Calculated properties

According to ωB97M-V//ωB97X-D3(BJ), gaseous ZrCl2(OH)⁻ (anion of: dichloro(hydroxo)zirconium) has a spin multiplicity of the ground state of 1.
According to rev-vdW-DF2, adsorbed CH<sub>3</sub>NH<sub>2</sub> on Mo(321) has a ΔZPE of adsorption of 0.07 eV, a net charge of the adsorbed species by Bader analysis of 0.03 e, a ΔWF on adsorption, 1.11 nm² per adsorbate of -0.74 eV and an ω<sub>max</sub> of the adsorbate (harmonic) of 3380 1/cm.
At the RPBE//rev-vdW-DF2 level, CH<sub>3</sub>O/Cu(111) (cell cross-section 0.9 nm^2) (remark: the surface itself rearranges; at best metastable in rev-vdW-DF2; a forced packing, past saturation) shows an average formation energy per adsorbate at a coverage of 11.1 nm⁻², relative to gas-phase CH<sub>4</sub>, H<sub>2</sub>O and H<sub>2</sub> of 2.63 eV.
At the transition-state theory on r2SCAN+rVV10 level, the reaction O-H* + MoCp2H2 → O-MoH2(C5H5)* + CpH (MoCp2H2 = bis(cyclopentadienyl)dihydridomolybdenum) at a full inhibitor layer of bis(dimethylamino)dimethylsilane (bound by SiMe2(NMe2)2 + H* → SiC4H12N* + C2H7N; 1.8 per nm²) on amorphous Al2O3 with 7.2 OH per nm² (1.11 nm² cell, gas at 10 Pa) (remark: not checked against measurements; one patch of a glass that a learned potential made; the slab has a lower form; with estimated vibrations) shows a k<sub>B</sub> T² d ln k/dT for the reaction from the adsorbed state at 250 °C of 2.44 eV, a log10 of the pre-exponential factor for the reaction from the adsorbed state in s⁻¹ at 250 °C of 12.3, a log10 of the rate constant from the adsorbed state in s⁻¹ at 250 °C of -11.2, a log10(k_−1/s⁻¹) for the reverse step at 250 °C of 6.2 and a log10 of the reaction probability per impingement at T = 250 °C of -23.7.
According to HSE06 hybrid DFT, nitrogen-doped Hf<sub>0.5</sub>Zr<sub>0.5</sub>O<sub>2</sub>, monoclinic P21/c polymorph, 9.38% anion-site substitution, 4.69% of O sites vacant as compensation (zero external stress, random alloy modelled by one Hf<sub>16</sub>Zr<sub>16</sub>O<sub>55</sub>N<sub>6</sub> SQS) (remark: not checked against measurements) has a pseudocubic lattice parameter, shortest axis of 5.169 Å, a middle pseudocubic lattice parameter of 5.172 Å and a longest pseudocubic lattice parameter of 5.308 Å.
According to r2SCAN+rVV10, hexanethiol adsorbed on bare ruthenium(0001) (simulation cell cross-section 1.01 nm²) has a non-dissociative adsorption energy (negative if bound) of -2.33 eV.
According to LAK + Boltzmann transport with a constant mean free path, BaCuSn2 (space group Cmcm) (r2SCAN structure, axes c < a < b) (remark: the same calculation in r2SCAN missed its lab check; so anisotropic that a polycrystal's value can lie far from the mean) has an ordinary Hall effect (OHE) coefficient in a weak a-axis magnetic field at 295 K (negative for electrons) of 3.34 ×10⁻¹⁰ m³/C, a low-field Hall coefficient R<sub>0</sub> for H ∥ b at T = 295 K of 0.468 ×10⁻¹⁰ m³/C, an ordinary Hall coefficient R<sub>0</sub> in the low-field limit (T = 295 K, H ∥ c, negative for electrons) of -2.59 ×10⁻¹⁰ m³/C and a directional mean of the ordinary Hall coefficient for ω<sub>cτ</sub> ≪ 1 at 295 K (R<sub>H</sub> < 0 for electrons) of 0.406 ×10⁻¹⁰ m³/C.
According to rev-vdW-DF2, the reaction CHNH* → HCN* + H* on Si-terminated MnP-type RhSi(011) (axes b < a < c) (remark: this method missed its lab check) has an activation energy (E<sub>a</sub>) relative to the adsorbed reactant state of 1.43 eV.
At the PBEsol ΔSCF on r2SCAN+rVV10 geometries level, a Ru atom (bonded to 10 C, and to In of the surface) of intact adsorbed RuCp2 on pristine am-InGaZnO<sub>4</sub> surface (coverage = 0.86/nm2) (remark: not checked against measurements; one small patch, and a learned potential made the glass; a bond of the surface opens; less sure for a transition metal in a compound) shows a core-level Ru 3d5/2 binding-energy shift (relative to Ru bonded to 10 C in gaseous RuCp2) of 1.52 eV.
At the r2SCAN meta-GGA level, polar orthorhombic (Pca21) ZrO2 with Mg on 9.38% of the cation sites and compensating vacancies on 4.69% of the O sites (stress-free, one quasi-random Zr29Mg3O61 cell, single domain, axis 1 the long one and 3 along the polarization as counted from fluorite) (remark: not checked against measurements; a more distorted form of the stress-free polar phase is lower) shows a 31 component of the piezoelectric strain tensor d of 0.5 pm/V, a 32 component of the piezoelectric strain tensor d of -2.8 pm/V, a 15 component of the piezoelectric strain tensor d of 2.0 pm/V and a 24 component of the piezoelectric strain tensor d of 15.0 pm/V.
At the ωB97M-V//ωB97X-D3(BJ) level, gaseous B(PH3) (name: (phosphine)boron) (remark: a ground state's spin is unsure) shows a B 2p character of the vertically ionized orbital of 71 %, a H 1s character of the vertically ionized orbital of 13 %, a P 3p character of the vertically ionized orbital of 6 %, a hole-orbital weight outside the occupied free-atom shells (vertical ionization) of 10 % and a √⟨r²⟩ of the orbital emptied upon vertical ionization of 1.7 Å.
At the ωB97M-V/SMD//B3LYP-D4 with no outer waters level, the aqueous half-reaction [MoCl3(OH)2(H2O)]⁻ + H⁺ + e⁻ ⇌ [MoCl3(OH)(H2O)2]⁻ (remark: this method missed its lab check; the method's mean absolute error on like measurements is 0.49 V) shows a standard electrode potential vs SHE of 0.07 V.
According to HSE06 (partly with r2SCAN force constants) + T-matrix and Boltzmann transport, the Ge<sub>Al</sub> defect in AlAs (charge state +1, free-carrier scattering neglected, defect concentration 1 × 10²⁰ cm⁻³) (remark: the same calculation in r2SCAN missed its lab check on dopants that give free carriers; the defect's scattering is probably a little low) has a k<sub>L</sub> (T = 200 K) of 88.6 W/(m K), a k<sub>L</sub> (T = 400 K) of 47.2 W/(m K) and a k<sub>L</sub> (T = 600 K) of 31.7 W/(m K).
At the HSE06 on r2SCAN geometries level, an O atom (bonded to 2 In and 1 Ga at 1.80 to 2.08 Å) in amorphous In-Ga-O with In:Ga = 2:1 (defect-free, melt-quenched sample 1) (remark: such values missed their lab check; a learned potential made the glass) shows a ¹⁷O quadrupolar coupling constant C_Q of 4.83 MHz.
According to LC-ωPBE-D3(BJ)/SMD//B3LYP-D4 with no outer waters, the aqueous conversion of [Ba(C6H5O7)(H2O)5]⁻ (distorted dodecahedral, singlet, ligand bound by 1 alcohol OH and 2 carboxyl O, protonated at coordinated alcohol O) to [Ba(C6H5O7)(H2O)6]⁻ (capped square antiprismatic, singlet, ligand bound by 1 alcohol OH and 2 carboxyl O, protonated at coordinated alcohol O) (balanced by liquid water; ligand, in any protonation state: citrate) (remark: not checked against measurements) has a change in standard Gibbs free energy at 25 °C of 20.3 kJ/mol.
At the DD-r2SCAN level, the As<sub>O</sub> defect in baddeleyite-type HfO<sub>2</sub> (O site with Hf coordination number 4 and average bond distance 2.20 Å, supercell moment 0 μB for charge +3, 1 μB for charge +2, metastable atomic arrangement for charge +2) (remark: it has rearranged away from the named sites; one charge is never the lowest (negative U); such values missed their lab check) shows an E<sub>rel</sub> (q = +3, from the q = +2 geometry) of 2.06 eV, a Huang–Rhys factor in charge state +3, starting from the geometry of charge state +2 of 50, an effective phonon energy at charge +3, +3/+2 configuration coordinate of 38 meV, an E<sub>rel</sub> (q = +2, from the q = +3 geometry) of 1.59 eV, a Huang–Rhys factor in charge state +2, starting from the geometry of charge state +3 of 57 and an effective phonon energy at charge +2, +3/+2 configuration coordinate of 25 meV.
According to r2SCAN + a Boltzmann size-effect model, half-Heusler MgNiBi (space group F-43m) ((111) top surface, current along [10-1], single crystal with fully diffuse surfaces) (remark: not checked against measurements; its bulk resistivity comes from a calculation that missed its lab check) has a thin-film resistivity at 295 K and 5 nm thickness of 22.1 uOhm cm, a thin-film resistivity at 295 K and 10 nm thickness of 15.9 uOhm cm and a thin-film resistivity at 295 K and 20 nm thickness of 12.7 uOhm cm.
According to PBE0-D3(BJ)//ωB97X-D3(BJ), the gas-phase dissociation Rh(MeCp)(C4H6) → Rh(MeCp) + 1,3-C4H6 (ligand: butadiene) (remark: not checked against measurements) has a BDE(0 K) of 3.35 eV.
At the HSE06 (partly with r2SCAN force constants) + T-matrix and Boltzmann transport level, the Ta<sub>Si</sub> defect in 4H-SiC (4H polytype, quasicubic silicon site, +1 charge state, defect density 1 × 10²⁰ cm⁻³, relaxation time approximation at 300 K without phonon-electron scattering) (remark: the same calculation in r2SCAN missed its lab check on dopants that give free carriers; the defect's scattering is probably a little low; from a small supercell, whose images affect the defect strongly) shows a frequency below which phonons contribute 50% of κ<sub>L</sub> of 5.6 THz and a phonon mean free path at 50% cumulative thermal conductivity of 110 nm.
At the PBE0-D3(BJ) on r2SCAN+rVV10 geometries level, one H2 molecule in amorphous Si2N2O (at one cell's lowest site, centred 2.7 Å from the nearest atom of the undisturbed glass, closest contact H to N 2.36 Å) (remark: not checked against measurements; a learned potential made the glass) shows an energy of solution from the gas phase (negative if energetically favourable) of -0.12 eV.
According to PBE0-D3(BJ), gaseous HfCl3(NHEt) has an electric dipole moment of 3.13 D, an energy of the highest occupied molecular orbital of -7.69 eV, a theoretical HOMO-LUMO separation of 6.18 eV, an E<sub>ZPVE</sub> of 224.5 kJ/mol, a standard absolute molar entropy, 298 K of 456 J/(mol K) and an ω of the strongest IR band (harmonic) of 387 1/cm.
At the r2SCAN-D4/SMD//B3LYP-D4 level, Si–C bond scission in SiF<sub>3</sub>-CH<sub>3</sub>, a molecular model of low-k organosilicate glass, via acidic hydrolysis with H<sub>3</sub>O⁺ in water (plus 3 explicit H2O, etchant conc. 1 M, proceeding associatively) (remark: this method missed its lab check; in ωB97M-V/SMD it lies below a neighboring minimum, so is no barrier from that side; probably too high, as the hydronium must stay beside the bond) shows a G(TS3, Si-O breaking) − ΣG(isolated reactants) at 25 °C of 93.2 kJ/mol.
At the PBEsol on rescaled r2SCAN geometries level, an unsupported Ø 1.71 nm nanowire with [100] axial orientation, made of cubic AlNi (space group Pm-3m) (56 atoms/cell, cell formula Al<sub>28</sub>Ni<sub>28</sub>) (remark: this method missed its lab check on elements' work functions) shows a work function of 4.58 eV.
At the r2SCAN-D4//ωB97X-D3(BJ) level, gaseous WFCl⁻ (quartet, anion of: chlorofluorotungsten) (remark: a ground state's spin is unsure) shows an electronic energy difference (sextet minus quartet) of -0.02 eV.
According to r2SCAN meta-GGA, a Zn atom (neighbours O at 1.91, 1.94 and 2.04 Å; nearest metal Ga at 3.01 Å; 1.86 Å from the defect) at an O vacancy (charge +1; the missing O was bonded to 1 In, 1 Ga and 1 Zn; nearest metals Ga at 1.8 Å, Zn at 1.9 Å, In at 2.4 Å, Zn at 3.3 Å and Zn at 3.4 Å) in amorphous phase of In-Ga-Zn-O with 2:1:2 cation stoichiometry (remark: a learned potential made the glass; this form is never the stable one in HSE06) has a N<sub>s</sub>↑ − N<sub>s</sub>↓ in the atom's PAW sphere of 0.043 electrons, a l = 1 projected spin population in the atom's PAW augmentation sphere of 0.049 electrons and an on-site d spin population (PAW sphere) of 0.007 electrons.
According to transition-state theory with Eckart tunneling on ωB97M-V//ωB97X-D3(BJ), the gas-phase protolysis Cu(acac)2 + HCOOH → Cu(HCOO)(acac) + Hacac (Hacac: acetylacetone (enol), acac: acetylacetonate) (remark: this method missed its lab check on rates; overstated, as the saddle lies below the reactants) has a decadic logarithm of the fraction of reactive collisions in the infinite-pressure limit at 100 °C of -5.2, a decadic logarithm of the fraction of reactive collisions in the infinite-pressure limit at 200 °C of -5.2, a decadic logarithm of the fraction of reactive collisions in the infinite-pressure limit at 300 °C of -5.3 and a decadic logarithm of the fraction of reactive collisions in the infinite-pressure limit at 400 °C of -5.3.
At the scalar-relativistic PBE0 level, an isolated pair of neutral Ca and Pb atoms (lowest electronic state found, relative to the separate atoms) (remark: not checked against measurements; lacks spin-orbit coupling, which matters here) shows an energy relative to the separated atoms at R = 1 Å of 192.7 eV, an energy relative to the separated atoms at R = 1.1 Å of 130.3 eV, an energy relative to the separated atoms at R = 1.2 Å of 89.32 eV, an energy relative to the separated atoms at R = 1.3 Å of 61.68 eV, an energy relative to the separated atoms at R = 1.4 Å of 42.75 eV and an energy relative to the separated atoms at R = 1.5 Å of 29.69 eV.
According to a collision-limit estimate on CCSD(T)//PBE0-D3(BJ), the gas-phase reaction In(hfac) → In + hfac (hfac: hexafluoroacetylacetonato) (remark: not checked against measurements; spin-orbit coupling is treated only roughly) has a log10(k∞,max/s⁻¹) at 200 °C of -27.9, a log10(k∞,max/s⁻¹) at 300 °C of -20.0 and a log10(k∞,max/s⁻¹) at 400 °C of -14.5.
At the r2SCAN + Boltzmann transport with a constant mean free path level, L12 LaPd3 (space group Pm-3m) (r2SCAN structure) (remark: this method missed its lab check) shows a low-field ordinary Hall constant at 295 K (positive if hole-like) of 1.19 ×10⁻¹⁰ m³/C.
According to r2SCAN+rVV10, t-phase ZrO<sub>2</sub> (space group P42/nmc) with 18.8 cation% Ge (zero external stress, random alloy modelled by one Zr<sub>26</sub>Ge<sub>6</sub>O<sub>64</sub> SQS) (remark: not checked against measurements) has a Hill bulk modulus, B<sub>H</sub> of 198 GPa and a Hill average of the shear modulus, μ<sub>H</sub> of 52 GPa.
At the rev-vdW-DF2 level, the surface reaction SiH<sub>3</sub>CH<sub>3</sub>_ads → CH<sub>3</sub>_ads + SiH<sub>3</sub>_ads on CoSi<sub>2</sub>(111), Si termination (remark: this method missed its lab check) shows an activation energy (E<sub>a</sub>) relative to the adsorbed reactant state of 1.71 eV and an apparent activation barrier, referenced to the gas-phase reactant of 1.43 eV.
According to rev-vdW-DF2//r2SCAN+rVV10, EtNH2 adsorbed on α-cristobalite SiO2(101) with 4.9 single silanols per nm² (intact molecule, surface coverage 0.61 nm^-2) (remark: the same calculation in r2SCAN+rVV10 missed its lab check) has an adsorption energy, negative when adsorption is favourable of -0.88 eV.